formula	system	theory	remark	result
the reaction Ru(CH2CHCH2)2(cod)* → Ru(CH2CHCH2)(cod)* + CH2CHCH2* on Ru(0001) precovered with 7.5 O per nm²	1.59 nm² cell, cod: 1,5-cyclooctadiene	harmonic transition-state theory on RPBE//rev-vdW-DF2	the saddle is mainly another motion than the bond's breaking; may be too fast, as any rise to the separated fragments isn't counted; the reactant is unbound in this method, so this means little	log10 of the forward rate coefficient in s⁻¹ at 200 °C 3.1; log10 of the forward rate coefficient in s⁻¹ at 300 °C 4.9; log10 of the forward rate coefficient in s⁻¹ at 400 °C 6.2
GaN(0001) with 0.75 ML Cl (relative to top-layer Ga)	reaction Ga(acnac)* + Cl* + Hacnac(g) → Ga(acnac)2* + HCl(g) (acnac = 4-iminopent-2-en-2-olate) at a top Ga atom (originally bonded to 3 N and 2 Cl), A = 1.05 nm² per surface cell	HSE06-D3(BJ)//r2SCAN+rVV10	not checked against measurements; a state is an ion pair, not a neutral adsorbed molecule; a state may be metastable; crowded by its periodic images; the polar slab has an unscreened field	ΔE_rxn for the ligand-uptake step 2.69 eV